Simulation summary

elemental silicon-I, Zn on a lattice site complexed with N on a lattice site (Zn(Si)–N(Si)), charge -1, atom: N with 3 Si at 1.86 Å, part of the defect by r2SCAN ΔSCF (remark: such values missed their lab check; one k-point can split like atoms by about 0.3 eV) => core-level N 1s binding-energy shift (relative to N on Si's site at charge -1) 0.58 eV, initial-state part of the N 1s shift (relative to N on Si's site at charge -1) 0.56 eV, final-state (screening) part of the N 1s shift (relative to N on Si's site at charge -1) 0.02 eV
amorphous multicomponent oxide with In, Ga and Zn cations in a mole ratio of 5:1:6, O atom (bonded to 2 In and 2 Zn; 2.09 Å from the defect) at an O vacancy holding one H (charge -1; as H on metal; the missing O was bonded to 2 In and 2 Zn; nearest metals Zn at 1.8 Å, In at 2.0 Å, Zn at 2.3 Å, In at 2.7 Å and In at 3.7 Å) by HSE06 on r2SCAN geometries (remark: such values missed their lab check; a learned potential made the glass; it may ionize in a larger cell; metals trap two of the electrons, and in HSE06 such forms are almost never as stable as charge +1) => quadrupole coupling C_Q of ¹⁷O 2.79 MHz
clean W(110), reaction [C5H4N]* + Hf(NEtMe)4 → NEtMe* + [C5H4N]Hf(NEtMe)3* (Hf(NEtMe)4 = tetrakis(ethylmethylamido)hafnium) at a full inhibitor layer of pyridine (bound by pyridine → C5H4N* + ½ H2; 4.7 per nm²), less one molecule per cell,, 1.48 nm² cell, gas at 10 Pa by transition-state theory on r2SCAN+rVV10 (remark: not checked against measurements; from a constrained structure, not a true saddle; the product can fall back, so it assumes a further step that takes 1 s; with estimated vibrations) => log10 of the net rate per site in s⁻¹, ignoring competing reactions (150 °C) -24.1, log10 of the net rate per site in s⁻¹, ignoring competing reactions (250 °C) -23.4, log10 of the net rate per site in s⁻¹, ignoring competing reactions (350 °C) -22.9
amorphous form of InGaZnO4, Zn atom (bonded to 4 O; 2.97 Å from the defect) at interstitial H (charge -1; as H on metal; nearest metals Ga at 1.5 Å, Zn at 2.3 Å, Ga at 2.5 Å, Ga at 2.9 Å and Zn at 3.0 Å) by HSE06 on r2SCAN geometries (remark: such values missed their lab check; a learned potential made the glass; the structure isn't a minimum in HSE06; usually not the lowest form at this charge) => quadrupole coupling C_Q of ⁶⁷Zn 15.6 MHz
GaAs (F-43m) with Bi on 6.25% of the As sites (1.4×10²¹ cm⁻³), periodic array of neutral dopants, at the undoped r2SCAN lattice, no spin-orbit coupling by HSE06 on r2SCAN geometries (remark: not checked against measurements) => number of free carriers per dopant in the host's bands 0.00, calculated band gap of the undoped host 1.300 eV, calculated gap between the doped cell's filled and empty bands (at the sampled k-points) 1.191 eV
Ta (Im-3m), O trapped at a vacancy, O next to 5 Ta, including the vacancy's formation, O taken from H2O with release of H2 by PBEsol on rescaled r2SCAN geometries (remark: not checked against measurements) => solution energy (without zero-point energy) 1.00 eV, solution energy (with zero-point energy from r2SCAN) 0.78 eV
clean Cu(111), reaction HfCp(NMe2)3 → Hf(NMe2)3* + C5H5* (HfCp(NMe2)3 = (cyclopentadienyl)tris(dimethylamido)hafnium), 0.88 nm² cell, gas at 10 Pa by transition-state theory on rev-vdW-DF2//r2SCAN+rVV10 (remark: this method missed its lab check on sticking probabilities; a lower path may exist; crowded by its periodic images; with estimated vibrations) => log10 of the rate constant of the reaction from the adsorbed state in s⁻¹ (250 °C) 1.7
gaseous Hf(NMe2)3 by ωB97M-V//PBE0-D3(BJ) => ground-state spin multiplicity 2